DFT results

With r2SCAN+rVV10, we obtain for one Au atom on a substrate-free InSe single layer with an isolated Se vacancy in the uppermost Se plane (TS for passing through the sheet) a height above the sheet's mid-plane of -3.95 Å, a Bader charge of Au of -0.08 e, a Hirshfeld moment of Au of 0.28 μB, a net spin moment of 1 μB, a shortest Au-Se distance of 2.52 Å and a shortest Au-In distance of 2.84 Å.

Calculations on cleavage of hydrogen from surface-bound CH3CH2CH2CH2, with CH3CH2CH2CH and H both staying adsorbed, on tetragonal WSi2(112) terminated by silicon with harmonic transition-state theory on r2SCAN+rVV10//rev-vdW-DF2 (remark: the same calculation in rev-vdW-DF2 missed its lab check on barriers; the barrier may be too low, as DFT didn't follow the whole path) yield a log10 of the forward rate constant in s⁻¹ (200 °C) of -2.3, a log10 of the forward rate constant in s⁻¹ (300 °C) of 0.4, a log10 of the forward rate constant in s⁻¹ (400 °C) of 2.3 and a log10 of the backward rate constant in s⁻¹ (300 °C, per site at unit coverages) of 2.9.

Calculations on an isolated slab with 6 metal-atom layers built from bulk P42/nmc HfO2 in the (001) orientation (indices for (a, b, c) = (3.6, 3.6, 5.2) Å, 1 H2O(ads) per 25 Å² on each side) with PBEsol on r2SCAN+rVV10 geometries (remark: not checked against measurements) yield an energy of the crystal that it was cut from relative to the bulk monoclinic (P21/c) phase of 134.8 meV per cation.

With r2SCAN+rVV10, we obtain for the ligand transfer F* + Al(C2H5)3 → C2H5* + AlF(C2H5)2, which hands C2H5 to a top Ga atom (originally bonded to 3 F and 2 O) on fluorinated β-phase Ga2O3(010) with 11.6 F per square nanometre (surface unit cell of 1.37 nm²) (remark: a ligand has nearly transferred in the adsorbed state; the saddle may be that of another motion; the surface is metastable, as it has a lower form) a zero-point correction to the activation barrier (from the adsorbed state) of 0.01 eV.

Calculations on substitutional Zr on the Si site at the (111) intrinsic stacking fault in silicon carbide (SiC) in F-43m (in the q = 0 charge state) with r2SCAN (VASP) yield a relaxation volume (far from the fault) of 10.9 Å³.

With ωB97M-V/C-PCM//B3LYP-D4, we obtain for the aqueous cleavage of the Si-Si bond of Si(AsH2)(SiH3)(OH)-SiH3 (a cluster model of silicon with arsenic) by water (microsolvated by 3 additional waters, in pure water, associative channel, not the lowest located) (remark: this method missed its lab check) a Gibbs energy barrier at 25 °C (largest rise from the reactants or any minimum reached first) of 119.4 kJ/mol.

Calculations on an Al interstitial in hexagonal indium nitride with r2SCAN with HSE06 band edges (remark: a further charge may be stable; a lower state may be missing; this method missed its lab check) yield a highest stable charge of 3 e and a lowest stable charge of 0.00 e.

Calculations on Cu3Au-type HfIr3 ((111) single crystal, in-plane transport perpendicular to [10-1], fully diffuse surface scattering (p = 0)) with r2SCAN + a Boltzmann size-effect model (remark: not checked against measurements; its bulk resistivity comes from a calculation that missed its lab check) yield a thin-film resistivity at 295 K (5 nm thick) of 19.1 μΩ cm, a thin-film resistivity at 295 K (10 nm thick) of 15.0 μΩ cm and a thin-film resistivity at 295 K (20 nm thick) of 12.7 μΩ cm.

With HSE, we obtain for a substitutional B impurity at the Si site in hafnium silicate (HfSiO4) in I4_1/amd (charge 0, spin 1/2, about Cs symmetry, nucleus: Hf with 8 O at 2.11 to 2.33 Å, 3.94 Å from the atom with the most spin) (remark: the isotropic part lacks core polarization) an isotropic ¹⁷⁷Hf hyperfine coupling a of -2.82 MHz and an axial ¹⁷⁷Hf hyperfine coupling b (A∥ = a + 2b) of 0.21 MHz.

With ωB97X-D3(BJ), we obtain for the exchange reaction HfI4(g) + AlH3(g) → HfHI3(g) + AlH2I(g) a Hf-H distance (new bond in the first product) of 1.82 Å, a Hf-H Mayer bond order (new bond in the first product) of 0.99, a Hirshfeld charge on the Hf in the first product of 0.46 e, a Al-I distance (new bond in the second product) of 2.45 Å, a Al-I Mayer bond order (new bond in the second product) of 1.20 and a Hirshfeld charge on the Al in the second product of 0.46 e.

With ωB97M-V//ωB97X-D3(BJ), we obtain for gaseous IrI2⁺ (triplet, cation of: iridium diiodide) (remark: a ground state's spin is unsure) an electronic energy of the quintet relative to the triplet of 0.11 eV.

Calculations on substitutional Ir on the Si sublattice paired with a single Si vacancy in iridium monosilicide (IrSi) in Pnma with RPBE + transition-state theory with r2SCAN vibrations (remark: the same calculation in r2SCAN missed its lab check on diffusion in compounds; the perfect crystal would probably distort at 0 K; a lower path may exist; the crystal distorts easily, so it may depend on the cell) yield a log10 of the defect's own diffusion coefficient in cm²/s at 300 °C (along a) of -15.5.